DFT results

| Formula | Symmetry | System | Theory | Remark | Result |
|---|---|---|---|---|---|
| YMgInS4 | Imma | interstitial H | HSE06 | - | transition level above valence band (+1/0) 1.70 eV; transition level below conduction band (+1/0) 0.02 eV |
| Ga2Te3 | Cc | (010) surface, ending in GaTe2 over Te, from the bulk band edges | HSE06 | - | ionization energy 5.17 eV |
| KDyS2 | R-3m, rhombohedral | Co dopant on a Dy site | r2SCAN+rVV10 with HSE06 band edges | further charges may be stable; 4f levels left out | transition level above valence band (-1/-2) 2.69 eV; transition level below conduction band (-1/-2) 0.52 eV |
| Y4PdGa12 (111) | Im-3m, cubic | Pd-terminated, with 3 Ga beneath | r2SCAN | - | work function 4.29 eV |
| CaSc2O4 | Fd-3m, cubic | Ca vacancy, under the most favorable growth conditions for the defect | r2SCAN with HSE06 band edges | - | formation energy with Fermi level at valence band top (charge +4) 0.27 eV; formation energy with Fermi level at valence band top (charge +3) 1.13 eV; formation energy with Fermi level at valence band top (charge +1) 3.53 eV; formation energy with Fermi level at valence band top (charge 0) 5.21 eV; formation energy with Fermi level at valence band top (charge -1) 5.51 eV; formation energy with Fermi level at valence band top (charge -2) 7.15 eV |
| Ca3SiO | Imma, orthorhombic | Si-on-O antisite | r2SCAN with HSE06 band edges | further charges may be stable | zero phonon line (electron capture at charge +1) 0.36 eV; relaxation energy (electron capture at charge +1) 0.58 eV |
| Zr2Ti2N3 (001) | C2/m, monoclinic | Ti-terminated, with N beneath | r2SCAN | - | outer atoms move out from slab middle (Ti) -0.10 Å |
| CuAlTe2 | I-42d | Eu on Cu's site | r2SCAN+rVV10 with HSE06 band edges | further charges may be stable | emission width at 300 K (hole capture at charge 0) 0.40 eV |